| compound | case | theory | remark | energy of the initial state relative to the neutral dangling bond alone, H2 in the gas and a hole at the valence edge of Si0.25Ge0.75 [eV] |
|---|---|---|---|---|
| Ge•(Si₂Ge) dangling bond near the relaxed Si₀.₂₅Ge₀.₇₅(001)/SiO₂ boundary | 0.9 Å into the Si0.25Ge0.75 from interface 1, total charge +1, reaction: Ge-H + H on an anion → bare Ge + H2 | r²SCAN | one path at one site in one model; the reactants have a lower arrangement; the same calculation in HSE06 missed its lab check | 0.84 |